Computed values

- triclinic BiSb3P4S4 (P1, #1): rVV10 (remark: without LO-TO splitting) ω_max(Γ) 433 cm⁻¹
- hexagonal Ti6GeSi2 (P-62m, #189): HSEsol volume 15.3 Å³/atom